Simulation summary

Q: What does DFT (r2SCAN) give for a self-supporting film (orientation (110), thickness 2.97 nm) of cubic AlOs in Pm-3m, No. 221 (14 atomic layers thick, [001] transport at 300 K, states projected onto atom-centered spheres)?
A: The share of the ballistic conductance carried by surface states (over 75% of their weight within 5 Å of the surface) is 3 %.